Calculated properties

DFT-PBEsol gives Pt2LiAg3H4 (C2, No. 5) a mean distance from Ag to its nearest neighbour of 1.911 Å.